Simulation summary

Ba3Fe2O6 (space group I4/mmm), transition: Néel by HSE06 fit to orders, Monte Carlo → T_N (HSE06, fit to magnetic configurations) 263 K